Calculated properties

When TaAgS2 (P63mc) is calculated with DFT (PBE), the ΔH_f is -0.72 eV atom⁻¹.

When AlGaAsSb (Pm) (1 + 1 superlattice) is calculated with PET-OMat-S (machine-learned potential), the ΔH_f is -0.24 eV atom⁻¹.

When BrCsI2Sn perovskite (P4/mmm, no. 123) is calculated with PET-OMAD-S (machine-learned potential), the ΔH_f is -1.16 eV atom⁻¹.

When SnPtSe4 (C2/m) is calculated with DFT (r2SCAN) (remark: doubtful: it includes the strain energy of another functional's geometry), the ΔH_f is -0.43 eV atom⁻¹.

When AsGeMgP (P-4, no. 81) (2:2 superlattice) is calculated with MACE-MPA-0 (machine-learned potential), the ΔH_f is -0.29 eV atom⁻¹.

We ran DFT (PBE) on AgAuCdMg2Zn (P-6m2, no. 187) (1:1 superlattice) and found that its ΔH_f is -0.24 eV atom⁻¹.

When SSe2TeZn4 (Pm, no. 6) (1:1 superlattice) is calculated with WC (remark: doubtful: it includes the strain energy of another functional's geometry), the ΔH_f is -0.60 eV atom⁻¹.

We ran DFT (LDA) on MnNiO6Y2 (P-3m1, no. 164) (2:2 superlattice) and found that its ΔH_f is -2.67 eV atom⁻¹.

We ran DFT (LDA) on Al3PSbAs (Pmm2) (1 + 1 superlattice) (remark: doubtful: it includes the strain energy of another functional's geometry) and found that its ΔH_f is -0.40 eV atom⁻¹.

When Al2AsPS4Se4 (P2, no. 3) (1:1 superlattice) is calculated with PBE+D3(BJ), the ΔH_f is -0.43 eV atom⁻¹.

When AsNbPTa (Pmn2_1, no. 31) (2:2 superlattice) is calculated with DFT (PBE), the ΔH_f is -0.79 eV atom⁻¹.

When GePdPtSi (P2_1, no. 4) (2:2 superlattice) is calculated with DFT (PBE), the ΔH_f is -0.53 eV atom⁻¹.

We ran AM05 on TiNbSiGe (Pmm2) and found that its ΔH_f is -0.46 eV atom⁻¹.

We ran PET-OMAD-S (machine-learned potential) on Ti2Zr2SiGe (C2/m) (2 + 2 superlattice) and found that its ΔH_f is -0.74 eV atom⁻¹.

When AlBIn2N4 (P3m1, no. 156) (2:2 superlattice) is calculated with DFT (r2SCAN) (remark: doubtful: it includes the strain energy of another functional's geometry), the ΔH_f is -0.28 eV atom⁻¹.

We ran DFT (PBEsol) on hexagonal delafossite copper scandium oxide and found that its ΔH_f is -2.44 eV atom⁻¹.